At the GGA-PBE level, ReFe2Si7 (Cmcm) shows a magnetic moment of 0.0 μB/atom.

At the r²SCAN level, AgCrF<sub>6</sub>Mg (P321) shows a magnetic moment of 0.3 μB/atom.

According to GGA-PBE, TiSiC2 (P3m1) has an electron effective mass of 0.74 m_e.

At the PET-OMat-S (machine-learned potential) level, CuGaRe<sub>2</sub> (P4/mmm) shows a volume of 14 Å³/atom.

At the GGA-PBE level, strontium dialuminate (C2/c) (-3.6% uniaxial deformation along [100]) shows a calculated smallest direct gap of 3.953 eV. In the lab, SrAl4O7 (C2/c) shows an optical gap of 5.11 eV (powder, doped with 15% Dy3+, combustion synthesis, UV absorption).

According to MACE-MPA-0 (machine-learned potential), Co<sub>2</sub>Fe<sub>3</sub>Ni<sub>2</sub> (Cm) ((010)-plane biaxial strain: +3%) has an energy relative to the unstrained cell of 20.25 meV/atom and a mean in-plane stress, positive in tension of 8.753 GPa.

According to GGA-PBEsol, 4H-SiC (P63mc) (-1.6% biaxial strain in the (0001) plane) has a lattice constant a of 3.030 Å, a lattice constant c of 10.12 Å, a density of 3.310 g/cm³, a mean distance to the nearest neighbour of 1.863 Å, a shortest distance from Si to its first shell of neighbours of 1.862 Å and a longest distance from Si to its first shell of neighbours of 1.891 Å. Experimentally, unstrained SiC (4H, P63mc) has a = 3.079, c = 10.073 Å and a density of 3.2 g/cm³.

According to CHGNet 0.3.0 (machine-learned potential), C<sub>2</sub>TaW (P4/mmm) ((100)-plane biaxial strain: +3.6%) has an energy relative to the unstrained cell of 13.79 meV/atom and a mean in-plane stress, positive in tension of 6.017 GPa.

According to r²SCAN, HfO<sub>8</sub>TiZr<sub>2</sub> (C222) has a lattice constant a of 5.574 Å, a lattice constant b of 10.42 Å, a lattice constant c of 5.580 Å, a density of 5.502 g/cm³, a mean distance to the nearest neighbour of 2.012 Å and a shortest distance from Ti to its first shell of neighbours of 1.966 Å.

According to HSEsol, BiMnO<sub>2</sub>S (P4mm) (lattice parameters set to BiCoO<sub>2</sub>S values) has a largest spin moment on one atom of 3.283 μB.

At the PET-MAD-S 1.6 (machine-learned potential) level, Pt<sub>2</sub>TaTe<sub>8</sub>Zr (P2/m) (remark: doubtful: it relaxed to a cell whose proportions differ from the given one's by over 8%) shows a formation energy of -0.5 eV/atom.

According to GGA-PBE, Ge<sub>2</sub>Mn<sub>3</sub>Pr<sub>2</sub> (Pmma) has a volume of 20 Å³/atom.